crystal; space group; system; method; remark; CBM depth below vacuum [eV]
W2MoS4Te2; -; freestanding sheet; HSEsol; doubtful; 3.29
UO2F2; -; point defect H_F in a sheet, 1 out of 14; HISS; -; 4.87
In4GaP4As(100); I-4m2, tetragonal; 6.2 Å thick film; PBEsol+D3; -; 4.71
AgAlO2(10-10); P6_3/mmc, hexagonal; 10.0 Å thick film; GGA-PBEsol; -; 4.09
PbMn2I6; C2/m; sheet, 1 layer; rVV10; -; 4.41
AlGeO3(10-10); P-31m, trigonal; 4.2 Å thick film; HSE; -; 3.08
AgCuO2; P21/c; (010) surface, 6.5 Å film; HSE; -; 5.20
Hg2Zn3Se4Te(010); Imm2, orthorhombic; 8.4 Å thick film; HSE; -; 3.99
ordered Ba0.25Ca0.75Se(110); P4/mmm, tetragonal; 12.2 Å thick film; GGA-PBEsol; -; 2.50
Y2NiZnO6; R-3; (11-20) surface, 8.1 Å film; DFT-LDA; -; 6.17
GeTe; -; (100) surface slab, roughly 12 angstroms thick; GGA-PBEsol; -; 3.82
K2MgGeSe4; -; (100) surface slab, ca. 12 Å thick, in the ordered crystal's own setting, outermost Se sites occupied by S; vdW-DF; -; 3.15
CaMgO2; -; (010) surface slab, roughly 9 angstroms thick; r²SCAN; -; 0.93
K3BAs2; C2/c; (110) surface, 12.6 Å film; r²SCAN; -; 1.31
ordered PbSe0.75Te0.25(001); P2_1/m, monoclinic; 10.1 Å thick film; BLYP; -; 3.40
RbNaZnS2(001); C2/c, monoclinic; 10.6 Å thick film; HISS+SOC; -; 1.81